crystal & symmetry & case & functional & remark & result \\
\hline
monoclinic P21/c ZrO2 with 6.25% cation-site Gd doping and 1.56% of O sites vacant for charge compensation & - & lattice-matched to the polar phase's (001) plane under +3% biaxial strain, own minimum-energy orientation, cation disorder from a single Zr30Gd2O63 SQS & r2SCAN & not checked against measurements & shortest pseudocubic lattice parameter 5.159 Å; intermediate pseudocubic lattice constant 5.252 Å; longest cell edge in the pseudocubic setting 5.451 Å \\
Ga–O bond cleavage in Ga(OH)2(H2O)-OGa(OH)2(H2O) (a cluster model of Ga2O3) by HBr in aqueous solution & - & 3 extra explicit H2O, [preassociated etchant] = 1 M, via initial coordination of the entering group to the metal & r²SCAN-D4/SMD//B3LYP-D4 & this method missed its lab check; in ωB97M-V/SMD it lies below a neighboring minimum, so is no barrier from that side; includes the metal's uptake of water; the metal may hold too few waters; forms with a further bridge, which can be much lower, were left out & ΔG‡(TS1) vs. separated reactants (Ga–Br formation, 25 °C) -20.9 kJ mol⁻¹ \\
bare AlN(10-10) & - & O atom (bonded to H and O, and to Al of the surface) of intact adsorbed H2O2, coverage 1.08 per nm² & r²SCAN ΔSCF on r²SCAN+rVV10 geometries & its lab check passed, but had no case like this; at best metastable, as a reacted form is lower; less sure, as electrons probably drifted into a level that the hole pulls down & E_B(O 1s) (adsorbate-free surface E_vac = 0, calibrated to one experimental line) 539.83 eV \\
hydrogenated amorphous silicon carbide (SiC:H) with 42% H (modelled as Si40C44H60) & - & one HF molecule, at one cell's lowest site, centred 2.49 Å from the nearest atom of the undisturbed glass, closest contact H to H 1.59 Å & r²SCAN+rVV10 & not checked against measurements; the glass is a bond-switching model & dissolution energy (referenced to the free gas, negative if favorable) -0.43 eV; zero-point energy correction to the solution energy 0.05 eV \\
an isolated pair of neutral Zr and In atoms & - & lowest electronic state found, relative to the separate atoms & scalar-relativistic CCSD(T) & not checked against measurements & interaction energy at a separation of 1.5 Å 32.15 eV; interaction energy at a separation of 1.6 Å 22.00 eV; interaction energy at a separation of 2 Å 3.962 eV; interaction energy at a separation of 2.2 Å 1.291 eV; interaction energy at a separation of 2.4 Å -0.274 eV \\
CaF2 & Fm-3m & As migration by the interstitial mechanism, path: the lowest for long-range travel within one plane, charge -1 & r2SCAN & a rival form or path lies close; it may have changed its form; not checked against measurements & activation energy for migration under hydrostatic strain, volume change +1.5% 0.108 eV; activation energy for migration in the most favorable orientation, uniaxially stressed along [110] to +1% strain 0.216 eV \\
electron-attachment-induced fragmentation of vapor-phase LaBr3 into LaBr2⁻ and neutral Br & - & - & ωB97M-V//ωB97X-D3(BJ) & not checked against measurements & 0 K thermochemical threshold energy 3.28 eV \\
(2×2)-O_hcp/Ru(0001) at θ_O = 0.25 & - & O atom (bonded to O, and to 2 Ru of the surface) of intact adsorbed O3, areal coverage of 0.99 per square nanometer & RPBE ΔSCF on r²SCAN+rVV10 geometries & at best metastable, as a reacted form is lower & O 1s binding energy (referenced to the Fermi level, calibrated to one measured line) 531.21 eV \\
GaN (wurtzite), Zn content 4.17% and Hf content 4.17% of cation sites & - & unstressed, one Ga44Zn2Hf2N48 SQS, uniform polarity inversion across the flat-layer hexagonal state & r²SCAN+rVV10 & - & cell volume per cation at the saddle point 22.49 Å³; (c/a)_TS 1.417; calculated band gap E_g (at the transition state) 1.83 eV \\
amorphous indium gallium zinc oxide with an atomic ratio of In:Ga:Zn = 3:2:1 & - & In atom (bonded to 6 O; 3.80 Å from the defect) at an O vacancy holding one H (charge -1; as H on metal; the missing O was bonded to 3 In and 1 Ga; nearest metals Ga at 1.6 Å, In at 1.7 Å, In at 2.3 Å, In at 2.5 Å and Ga at 3.7 Å) & HSE06 on r²SCAN geometries & such values missed their lab check, which had only other elements; a learned potential made the glass; it may ionize in a larger cell; metals trap two of the electrons, and in HSE06 such forms are almost never as stable as charge +1 & C_Q(¹¹⁵In) 130 MHz \\
monoclinic hafnium(IV) oxide & P21/c & hydrogen interstitial, C1-symmetric defect with net charge +1 & r2SCAN & - & length of the defect's H-O bond 0.979 Å; H···A distance (A = nearest acceptor faced by the defect H, here O) 1.929 Å; total spin moment m_spin 0 μ_B \\
β-trisilicon tetranitride & P63/m & oxygen dopant on a nitrogen site complexed with a phosphorus dopant on a silicon site, -1 charge state, spin-1/2, at the N site with 3 Si neighbors at an average distance of 1.73 Å, near-C1 symmetry & PBEsol on HSE06 geometries & this charge is never the stable one & spin population summed over all N atoms 0.34 electrons; spin population summed over all O atoms 0.00 electrons; spin population summed over all P atoms 0.53 electrons; spin population summed over all Si atoms 0.13 electrons \\
one Cr atom on free-standing monolayer 1H-MoS2 with two S vacancies, one in each face and as close as they can be & - & where it lands, in a periodic sheet of 79 atoms & r²SCAN+rVV10 & - & highest occupied eigenvalue aligned to the electrostatic vacuum potential on the atom's side -5.24 eV; energy of the lowest unoccupied state referenced to the atom-side vacuum level -4.57 eV \\
gaseous MoH3Cp & - & - & r²SCAN-D4//ωB97X-D3(BJ) & - & singlet–triplet energy difference (singlet minus triplet) 15.9 kJ mol⁻¹ \\
CHCHCHCHCHO adsorbed on Co(0001) & - & - & optB88-vdW//rev-vdW-DF2 & the same calculation in rev-vdW-DF2 missed its lab check & energy of formation from CH4(g), H2O(g) and H2(g) 4.95 eV \\
bare Ir(111) & - & Si atom (in ClSi; bonded to Cl, and to 3 Ir of the surface) of reacted SiCl2 (split into ClSi (on Ir) and Cl (on Ir)), coverage 0.98 per nm² & PBEsol ΔSCF on r²SCAN+rVV10 geometries & not checked against measurements; other products may be lower & Si 2p3/2 chemical shift from silicon bonded to 2 Cl in the free SiCl2 molecule, vacuum-referenced by adding the adsorbate-free surface's work function -3.67 eV \\
amorphous SiO2 with 4.1×10¹⁴ OH/cm² & - & reaction O-H* + Ru(chd)(CO)3 → O-Ru(CO)3(chd·H)* (Ru(chd)(CO)3 = tricarbonyl(1,3-cyclohexadiene)ruthenium), 1.45 nm² slab cell, gas phase at 10 Pa & transition-state theory on HSE06-D3(BJ)//r²SCAN+rVV10 & r2SCAN+rVV10 missed its lab check on sticking probabilities; an approximate top, which may be no true saddle; one patch of a glass that a learned potential made; the product can fall back, so it assumes a further step that takes 1 s; the slab has a lower form & log10(r_net / s⁻¹) per site at 150 °C, competing reactions neglected -9.1; log10(r_net / s⁻¹) per site at 250 °C, competing reactions neglected -10.4; log10(r_net / s⁻¹) per site at 350 °C, competing reactions neglected -11.2; log10(r_net / s⁻¹) per site at 450 °C, competing reactions neglected -11.7 \\
amorphous In-Ga-Zn oxide (In:Ga:Zn = 3:1:2) & - & O atom (of a hydroxyl; neighbours Zn at 1.94 Å (which has 4 O), Zn at 2.11 Å (4 O), In at 2.30 Å (6 O); H at 0.975 Å; 0.98 Å from the defect) at interstitial H (charge +1; as a hydroxyl; nearest metals Zn at 2.3 Å, Zn at 2.5 Å, Zn at 2.5 Å, In at 2.6 Å and In at 2.7 Å), 1 eV broadening, energy scale calibrated to ZnO's measured peak & r²SCAN with a full core hole & such values missed their lab check; a learned potential made the glass & O K-edge absorption threshold (taken at a cross-section of 0.25 Mb) 533.86 eV; O K-edge absorption centroid position in the 528–548 eV window 539.23 eV; oxygen K-edge absorption peak energy (1st of 3 peaks) 535.9 eV; E_peak (O K-edge XAS, 2nd of 3 peaks) 537.2 eV; position of the 3rd of 3 oxygen K-edge X-ray absorption peaks 539.3 eV \\
OSG (SiCOH) with two methyl groups per three Si atoms (modeled as Si27C18O45H54) & - & reaction Si-O + HF → Si-F + H-O of one molecule with one Si-O bond, one site selected for low final-state energy, d(Si–O) = 1.64 Å, ∠Si–O–Si = 134°, attacked Si with 3 O and 1 C neighbors, leaving O with 2 Si & PBE0-D3(BJ) on r²SCAN+rVV10 geometries & the same calculation in r2SCAN+rVV10 missed its lab check on reaction energies; the glass is a bond-switching model & net reaction energy E_rxn (reference: molecule in vacuum and empty glass matrix, negative values favorable) -0.68 eV \\
OH-terminated m-ZrO2(-111) (4.5 bridging OH nm⁻²) & - & C atom (in C9H24N3Zr; bonded to 2 H, N and C; one of 3 alike) of the adsorbed product of the step O-H* + Zr(NEtMe)4 → O-Zr(NEtMe)3* + HNEtMe, areal coverage of 0.75 per square nanometer & PBEsol ΔSCF on r²SCAN+rVV10 geometries & not checked against measurements; the product may have lower forms & core-level C 1s binding-energy shift (relative to C bonded to 2 H, N and C in gaseous Zr(NEtMe)4) -0.65 eV \\
Cu (111), bare & - & tetrakis(tert-butoxo)hafnium adsorbed on a full inhibitor layer of 3-hexyne (bound by hexyne → C6H9* + ½ H2; 2.7 per nm²), 1.48 nm² slab cell, gas phase at 10 Pa & transition-state theory on r²SCAN+rVV10 & not checked against measurements; the inhibitors move aside, over an unknown barrier; with estimated vibrations & common logarithm of the fraction of sites occupied by the intact molecule at equilibrium at 250 °C, disregarding reactions -7.8 \\
tetragonal (P42/nmc) HfO2 with Al on 12.5% of the cation sites and compensating vacancies on 3.12% of the O sites & - & clamped to the polar phase's (001) plane at 0% biaxial strain, in its own lowest orientation, one quasi-random Hf28Al4O62 cell & r²SCAN+rVV10 & not checked against measurements; the tetragonal cell is distorted, and is tetragonal only on average & mean electronic dielectric constant 4.47 \\
Mo adatom on free-standing O-doped 1H-WS2 monolayer (one upper-face S replaced by O) & - & - & RPBE on r²SCAN+rVV10 geometries & the same calculation in r2SCAN+rVV10 missed its lab check & energy of the transition state for crossing the sheet, with the free atom as zero 3.01 eV; ΔE_TS for passing through the sheet (ref. adatom on pristine sheet) 3.33 eV \\
diamond cubic elemental silicon & - & substitutional zinc complexed with the iron interstitial, spin-polarized, total moment 4 μB at charge state 0 and 3 μB at charge state -1 & HSE06 & - & configuration-coordinate difference ΔQ between the q = 0 and q = -1 equilibrium geometries 1.38 amu^½ Å; ΔR_max between charge states 0 and -1 0.14 Å \\